{"compound": "MgPt5Ag2", "space_group": "C2/m, no. 12", "method": "vdW-DF3-opt2", "mean density of states in a window of roughly ±0.4 eV centred on EF [states/eV per atom]": 0.655}
{"compound": "KNa2YCl6", "space_group": "R3, no. 146", "system": "neutral Y_Na (site 2 of 2), 30 atoms per supercell", "method": "HSE06", "calculated max. energy gap near EF [eV]": 5.476, "calculated energy gap between occupied and unoccupied states [eV]": 0.557}
{"compound": "ordered CaAl1.5Ga2.5", "space_group": "C222, no. 21", "method": "r2SCAN", "atomic volume [A^3/atom]": 19.7}
{"compound": "MgPt2In", "space_group": "I4/mmm, no. 139", "system": "neutral Pt_Mg, 32 atoms per supercell", "method": "r2SCAN", "mean density of states in a window of roughly ±0.4 eV centred on EF [states/eV per atom]": 0.267}